According to r²SCAN, Ca2Mg6Y in P6/mmm has a ΔH<sub>f</sub> of -0.05 eV per atom.
At the LAK level, MgZnGeO<sub>4</sub> in Cm (remark: doubtful: it includes the strain energy of another functional's geometry) shows a ΔH<sub>f</sub> of -2.04 eV per atom.
According to r²SCAN, Ni<sub>3</sub>Cu<sub>4</sub> in R3m has a ΔH<sub>f</sub> of 0.03 eV per atom.
At the r²SCAN level, Pd<sub>14</sub>BiPbAs<sub>4</sub> in Cmmm shows a ΔH<sub>f</sub> of -0.35 eV per atom.
At the r²SCAN level, La<sub>4</sub>Co<sub>2</sub>Sn<sub>5</sub> in C2/m shows a ΔH<sub>f</sub> of -0.63 eV per atom.
According to GGA-PBEsol, Ni<sub>3</sub>Al<sub>2</sub>ZnGa in C2/m has a ΔH<sub>f</sub> of -0.43 eV per atom.
According to GGA-PBEsol, CsInBr2 in C2/c has a ΔH<sub>f</sub> of -1.29 eV per atom.
At the GGA-PBEsol level, La<sub>8</sub>Ge<sub>3</sub>Se<sub>5</sub> in R-3m shows a ΔH<sub>f</sub> of -1.62 eV per atom.
According to MACE-MPA-0 (machine-learned potential), HfZrS<sub>3</sub> in C2/m has a ΔH<sub>f</sub> of -1.57 eV per atom.
According to HSE, KAuBr<sub>3</sub> in C2/m (remark: doubtful: it includes the strain energy of another functional's geometry) has a ΔH<sub>f</sub> of -0.96 eV per atom.
According to r²SCAN, Sc<sub>4</sub>CP<sub>2</sub> in Pbam has a ΔH<sub>f</sub> of -1.26 eV per atom.
At the rSCAN level, Ca<sub>9</sub>Te<sub>2</sub>SeC<sub>9</sub> in P-62m shows a ΔH<sub>f</sub> of -0.71 eV per atom.
According to GGA-PBEsol, Sn2HgSe3 in C2/c has a ΔH<sub>f</sub> of -0.26 eV per atom.
At the MACE-MPA-0 (machine-learned potential) level, calcium metagermanate (CaGeO<sub>3</sub>) in I4/mcm shows a ΔH<sub>f</sub> of -2.37 eV per atom. As measured, CaGeO3 (triclinic, P-1) has a formation enthalpy of -1285.3 kJ/mol (298 K).
According to MS1, Hf<sub>4</sub>FeGa in P4/mcc (remark: doubtful: it includes the strain energy of another functional's geometry) has a ΔH<sub>f</sub> of -0.29 eV per atom.
According to GGA-PBEsol, ordered MgS<sub>0.2</sub>Te<sub>0.8</sub> in Imm2 has a ΔH<sub>f</sub> of -0.92 eV per atom.
According to SevenNet-l3i5 (machine-learned potential), Al<sub>2</sub>Ge<sub>2</sub>O<sub>7</sub> in C2/c has a ΔH<sub>f</sub> of -2.26 eV per atom.
According to SOGGA, Hf6GaP2 in P-62m (remark: doubtful: it includes the strain energy of another functional's geometry) has a ΔH<sub>f</sub> of -0.84 eV per atom.
At the HSE level, FeCo<sub>3</sub> in I4/mmm (remark: doubtful: it includes the strain energy of another functional's geometry) shows a ΔH<sub>f</sub> of -0.09 eV per atom.
According to r²SCAN+D4, RbAgHgSe<sub>2</sub> in C2/m (remark: doubtful: it includes the strain energy of another functional's geometry) has a ΔH<sub>f</sub> of -0.58 eV per atom.
At the PET-OMAD-S (machine-learned potential) level, AlIn<sub>5</sub>P<sub>2</sub>As<sub>3</sub>Sb in Pm shows a ΔH<sub>f</sub> of -0.20 eV per atom.
According to PET-OMat-S (machine-learned potential), HfZrMnSi<sub>2</sub> in C2/m has a ΔH<sub>f</sub> of -0.78 eV per atom.
At the SevenNet-l3i5+D3(BJ) (machine-learned potential) level, ordered ScTa<sub>0.5</sub>Nb<sub>0.5</sub>O<sub>4</sub> in Cm shows a ΔH<sub>f</sub> of -3.10 eV per atom.
At the PET-OMat-S (machine-learned potential) level, CuCd<sub>2</sub>InS<sub>4</sub> in I-42m shows a ΔH<sub>f</sub> of -0.56 eV per atom.